DFT results

compound & space group & theory & distance to the next valence band of its spin [eV] \\
\hline
monoclinic Ca$_{2}$CrSbO$_{6}$ & P2$_{1}$/m, monoclinic & r²SCAN+U & 0.02 \\